Simulation summary

Compound; Symmetry; Theory; Result
Mn6CoPt; P4/mmm; r2SCAN; "density of states at the Fermi energy including spin-orbit interaction 0.36 per eV per atom; SOC-corrected cohesive energy 3.89 eV/atom"
KTl2WCl8; P2/m; HSE06; calculated energy band gap 1.25 eV
PdPtCuAu; P4mm; r2SCAN; "ε″ (interband, 0.5 eV) 78; ε″ (interband, 0.75 eV) 57; ε″ (interband, 1 eV) 40; ε″ (interband, 1.25 eV) 29; ε″ (interband, 1.5 eV) 23; ε″ (interband, 2 eV) 17"
C14H13BrO3; P-1; r²SCAN+rVV10; "average QTAIM atomic volume of C 9.5 Å3; average QTAIM atomic volume of H 6.3 Å3; average QTAIM atomic volume of O 16.7 Å3; average QTAIM atomic volume of Br 35.1 Å3"